First-principles data

formula  space group  case  method  remark  E_vac − E_CBM [eV]
GaAlN2  Pca21  (100) surface, 10.9 Å film  HSE06@PBE  -  3.1
AgCdGaTe3(010)  Cm  d_slab = 4.4 Å  rMS-RPBEl  -  3.2
LiBa2AgP2(11-20)  P-6m2  d_slab = 8.9 Å  GGA-PBEsol  -  2.3
AlBN2  R3m  (11-20) surface, 4.3 Å film  sX-LDA  -  3.6
GeSi3  I-42d  (110) surface, 3.9 Å film, hydrogen-capped  HSE06 hybrid DFT  -  2.6
Ca2SnTe3  P-3m1  (11-20) surface, 11.1 Å film  TASK  -  2.4
CuMnBiSe3(010)  P21/m  d_slab = 5.9 Å  r2SCAN meta-GGA  not the ground state  4.4
Pb3CdSeTe3(010)  Cm  d_slab = 6.6 Å  HSE06 hybrid DFT  -  4.0